Calculated properties

trigonal divanadium nitride (V2N) in P-31m, Ta impurity, rich limits from the elemental reference phases or the onset of spontaneous vacancy formation, neglecting secondary compound phases / optB86b-vdW on r2SCAN geometries (remark: not checked against measurements; this route is in doubt) / equilibrium activation energy of diffusion as an interstitial, from its most stable site (V-rich) 6.67 eV / equilibrium activation energy of diffusion as an interstitial, from its most stable site (N-rich) 8.32 eV
orthorhombic zirconium disilicide (ZrSi2) in Cmcm, Nb impurity, rich limits from the elemental reference phases or the onset of spontaneous vacancy formation, neglecting secondary compound phases / PBEsol on r2SCAN geometries (remark: not checked against measurements) / equilibrium activation energy of diffusion as an interstitial, from its most stable site (Zr-rich) 3.96 eV / equilibrium activation energy of diffusion as an interstitial, from its most stable site (Si-rich) 5.79 eV
cubic zirconium carbide (ZrC) in Fm-3m, Pd impurity, rich limits from the elemental reference phases or the onset of spontaneous vacancy formation, neglecting secondary compound phases / RPBE on r2SCAN geometries (remark: not checked against measurements) / equilibrium activation energy of diffusion as an interstitial, from its most stable site (Zr-rich) 5.31 eV / equilibrium activation energy of diffusion as an interstitial, from its most stable site (C-rich) 4.44 eV